Computed values

compound & symmetry & system & functional & remark & specific surface energy [J m-2] & measured \\
\hline
triclinic GdAgHg₇Cd₃Te₄Se₈ & P1, #1 & (2-10) face & r2SCAN+rVV10 & perhaps lowered by a distortion & 0.31 & - \\
tetragonal Cd₂HfO₄ & P4₁22, #91 & (001) face & DFT-r2SCAN & may be polar & 1.44 & - \\
Ir8Pt2Be3Ga7 & P4mm & (001) surface & DFT-r2SCAN & - & 1.67 & - \\
MgZnSiO4 & Pnma & (120) surface & DFT-r2SCAN & - & 1.28 & - \\
monoclinic Pr₃IrTe₄ & Cc, #9 & (021) face & r2SCAN+rVV10 & may be polar & 0.79 & - \\
triclinic Pb₇SnTe₈ & P-1, #2 & (1-11) face & r2SCAN+rVV10 & - & 0.39 & - \\
hexagonal Ta₃₆InSi₁₇C₁₈ & P-6m2, #187 & (0001) face & DFT-r2SCAN & - & 2.65 & - \\
Lu3Y3MoAs2 & P-62m & (11-20) surface & DFT-PBEsol & - & 1.08 & - \\
trigonal Li₂HoYTe₄ & P-3m1, #164 & (0001) face & r2SCAN+rVV10 & may be polar & 0.91 & - \\
hexagonal Sr₂CoTaO₆ & P-62c, #190 & (10-13) face, no spin & DFT-r2SCAN & may be polar & 1.58 & - \\
cubic ordered GaSb₀.₁₂₅As₀.₈₇₅ & F-43m, #216 & (110) face & DFT-r2SCAN & - & 0.67 & - \\
monoclinic Ti₈P₉ & C2/m, #12 & (101) face & DFT-r2SCAN & - & 1.22 & - \\
rhombohedral MgMnO₃ & R3c, #161 & (01-12) face & DFT-r2SCAN & may be polar & 1.60 & - \\
tetragonal Ni₃CuZn₄ & P4/mmm, #123 & (110) face, no spin & DFT-r2SCAN & - & 1.75 & - \\
rhombohedral Mg₃Hf₄Co₄Cu₃Sb₇ & R3, #146 & (2-1-13) face, no spin & DFT-r2SCAN & may be polar & 1.47 & - \\
monoclinic nickel trialuminide & C2/m, #12 & (110) face, no spin & DFT-r2SCAN & - & 1.23 & - \\
orthorhombic PaCoSi & Pnma, #62 & (210) face, no spin & DFT-r2SCAN & - & 1.59 & - \\
tetragonal Zn₃Si₂P₂Se₄ & I-42d, #122 & (118) face & DFT-r2SCAN & perhaps lowered by a distortion & 0.72 & - \\
Al3O3(PO4) & R3m & (11-20) surface & DFT-r2SCAN & - & 2.38 & - \\
orthorhombic RaSn₂Se₅ & Pbam, #55 & (121) face & r2SCAN+rVV10 & - & 0.39 & - \\
triclinic Bi₁₂RhTa₂ReO₂₈ & P1, #1 & (110) face & DFT-r2SCAN & may be polar & 0.61 & - \\
diboron trioxide-II & - & (110) face & DFT-r2SCAN & - & 0.63 & B2O3 (phase not stated): mean surface energy 0.096 J/m² (solid) \\
trigonal Hf₆Ta₁₉C₂₁N₆ & P-31m, #162 & (0001) face & DFT-r2SCAN & - & 1.31 & - \\
cubic TlCu₄Au₃O₁₂ & Im-3, #204 & (110) face & DFT-r2SCAN & may be polar & 1.12 & - \\
orthorhombic trihafnium tetranitride & Cmcm, #63 & (001) face & DFT-r2SCAN & may be polar & 1.90 & - \\
rhombohedral Mg₂PtCu₃ & R-3m, #166 & (10-14) face & DFT-r2SCAN & - & 1.58 & - \\
Ti6N5 & P63/mcm & (11-22) surface & DFT-r2SCAN & - & 2.21 & - \\
monoclinic Bi₄Sc₃InO₁₆ & P2, #3 & (110) face & DFT-r2SCAN & - & 1.33 & - \\
La2NSeF & P21/m & (100) surface & DFT-r2SCAN & - & 0.52 & - \\
rhombohedral Ba₄CaZnSe₂O₁₂ & R-3m, #166 & (0001) face & DFT-r2SCAN & - & 0.86 & - \\
Zr3AlGe2Si3 & Cmcm & (110) surface & DFT-r2SCAN & - & 1.64 & - \\
monoclinic Ta₂FeOsAl₂ & C2/m, #12 & (10-1) face & DFT-r2SCAN & - & 2.58 & - \\